Ga3P2As (I-4m2), (100) surface, 5.8 Å film by PBE -> E_vac − E_CBM 4.97 eV
BiSbSeTe2, two-dimensional crystal by PBE -> unit cell dimension a 4.281 Å, b-axis lattice constant 7.428 Å, vertical height h between the lowest and highest atoms 7.231 Å
orthorhombic MoNbW(100) (#42), 4.8 Å thick film by PBE (remark: doubtful: it includes the strain energy of another functional's geometry) -> γ_surf 3.42 J m⁻²
monoclinic Cu6Ni (#12) by EAM (force field) -> bulk elastic modulus 146 GPa